Calculated properties

Task: estimate the PET-OMAD-S (machine-learned potential) result for hexagonal AsBr2KSn2 (P-6m2).
Answer: bulk elastic modulus 31 GPa